Computed values

| compound | case | functional | remark | result |
|---|---|---|---|---|
| a 3-atom Sb cluster on Rh(111) | lowest form found, unreacted with the surface | DFT (PBEsol) | the same calculation in r2SCAN+rVV10 missed its lab check | binding energy per atom relative to isolated adatoms (positive = bound) -0.01 eV; detachment energy of one atom to an isolated adatom -0.04 eV; mean adsorption energy per atom relative to free atoms (positive = exothermic) 5.00 eV |
| hydroxylated monoclinic HfO2(-111) with 2.3 terminal OH and 2.3 bridging OH per nm², after 3.1 exchanges per nm² of OH for Cl | one impact of a neutral 25 eV Ar atom, projectile launched perpendicular to the surface, aimed to miss hafnium 1.4 Å deep by 0.33 Å and oxygen 0.9 Å deep by 1.66 Å, 0 K substrate, depths taken from the highest host atom, negative above it | r2SCAN molecular dynamics | one trajectory, not a mean | slab KE at t = 132.5 fs 5.87 eV; slab KE at t = 254 fs 5.81 eV |
| amorphous In-Ga oxide (In:Ga = 2:1) | O atom (bonded to 4 In and 1 Ga at 1.95 to 2.56 Å), defect-free, quenched sample 8 | HSE06 on r2SCAN geometries | such values missed their lab check; a learned potential made the glass | ¹⁷O quadrupole coupling C_Q (eQV_zz/h) 1.78 MHz |
| Si–Ge bond cleavage in SiH(GeH3)(OH)-GeH3 (a cluster model of SiGe) by NH2O⁻ in aqueous solution | with 3 extra explicit water molecules and 1 M etchant, via an associative route other than the lowest route identified | ωB97M-V/SMD//B3LYP-D4 | this method missed its lab check; ωB97M-V's barriers for Ge and SiGe are far above those from measured etch rates | Gibbs free energy of activation ΔG‡ at 25 °C for the greatest climb from the reactants or any previously reached minimum 49.0 kJ/mol |
| periclase (MgO) | substitutional nickel on the magnesium site (Ni_Mg), charge -1, spin 1/2, about D2h symmetry, nucleus: Mg with 6 O at 2.05 to 2.11 Å, 4.2 Å from the atom with the most spin, mean of 2 alike | HSE06 hybrid DFT | the isotropic part lacks core polarization | principal value of A(²⁵Mg) with the lowest magnitude -1.49 MHz; principal value of A(²⁵Mg) with the second-largest magnitude -1.49 MHz; largest-magnitude principal value of the ²⁵Mg hyperfine tensor -1.99 MHz |
| amorphous In-Ga-Zn-O (In:Ga:Zn = 1:3:2) | O atom (bonded to 1 In and 3 Zn; 3.14 Å from the defect) at an O vacancy (charge 0; the missing O was bonded to 1 In, 2 Ga and 1 Zn; nearest metals In at 1.6 Å, Ga at 2.0 Å, Zn at 2.1 Å, Ga at 2.2 Å and Zn at 3.6 Å) | HSE06 on r2SCAN geometries | such values missed their lab check; a learned potential made the glass | ¹⁷O quadrupole coupling C_Q (eQV_zz/h) -1.68 MHz |
| cyclo[CCCHCHCH]_ad → CCHCHCHC_ad on the (111) surface of Pt | - | optB88-vdW//rev-vdW-DF2 | not checked against measurements | reaction energy at infinite separation of the adsorbed species -1.33 eV |
| Mg at the Σ9 (221)[1-10] symmetric tilt grain boundary in bcc Mo | substituting for Mo, 3.36 solute atoms per nm² | PBEsol + Landauer transport | the same calculation in r2SCAN missed its lab check on pure metals' clean boundaries; may not be converged | impurity-induced excess boundary resistance (resistance × area) 0.205 fΩ m²; areal resistance 1.05 fΩ m²; 1 − T̄ (T̄ = mean electron transmission probability) 56.5 %; area-normalized Landauer conductance 0.5378 ×10¹⁵ S/m² |
| CH4 adsorbed on fluorinated monoclinic ZrO2(001), with 7.5 bridging F per nm² | coverage 0.93 per nm², intact | r2SCAN+rVV10 | - | energy cost of deforming the surface to its adsorbed geometry 0.03 eV; deformation energy of the adsorbate 0.01 eV; adsorbate-surface interaction energy E_int at the adsorbed geometry -0.32 eV; non-local dispersion part of the adsorption energy -0.14 eV; adsorption ΔZPE 0.04 eV; maximum adsorbate vibrational wavenumber (harmonic approximation) 3175 1/cm |
| extra O atom at an interstitial site near the amorphous HfO2/amorphous Al2O3 interface | depth of 1.5 Å in amorphous Al2O3 from interface 1, 2 O neighbor(s) in charge state +2, 2 Al and 1 Hf neighbor(s) in charge state -2 | HSE06 hybrid DFT | one site in one model; a metastable level; the glass itself may hold the carrier; this method missed its lab check | (+2/+1) charge transition level above the VBM of amorphous HfO2 0.10 eV; CTL (+2/+1) depth below the a-HfO2 CBM 5.46 eV; (+2/+1) charge transition level above the VBM of amorphous Al2O3 0.19 eV; CTL (+2/+1) depth below the a-Al2O3 CBM 5.25 eV; (+1/0) charge transition level above the VBM of amorphous HfO2 0.06 eV; CTL (+1/0) depth below the a-HfO2 CBM 5.49 eV |
| decomposition of SiHCl3* to SiHCl2* + Cl* over silicon-terminated NbSi2(10-12) with preadsorbed fluorine (11.7 atoms/nm²) | lateral cell area: 1.53 nm² | harmonic transition-state theory on r2SCAN+rVV10//rev-vdW-DF2 | the same calculation in rev-vdW-DF2 missed its lab check on clean surfaces' barriers; the layer has a lower arrangement that the search missed; the barrier may be too high, as the path starts above the reactants' lowest state; the surface itself rearranges; counts from the reactant's rearranged layer; the top may be too high, as its layer is in a higher form than the reactant's; may include a further rebuilding of the surface | log10 of the reactive sticking coefficient at 300 °C, neglecting site blocking by the layer -15.8 |
| w-AlN | pair made of substitutional zinc on the aluminum site and an aluminum vacancy (Zn_Al–V_Al), net spin moment: 3 μB for charge +1, 2 μB for charge 0 | DD-r2SCAN | the same atoms are lower as another defect; the spin is unsure; may be a broken-symmetry spin state; such barriers missed their lab check, and real ones can be far lower | hole capture barrier from Marcus theory (initial charge state 0) 0.01 eV |